Within PBEsol, a germanium-for-tellurium substitution (GeTe) in ZnTe (zinc telluride) (charge -2) is found to have a distance from Ge to Zn (the 4 nearest Zn) of 2.36 Å and a stretching force constant between Ge and Zn (the 4 nearest Zn) of 7.2 eV/Å².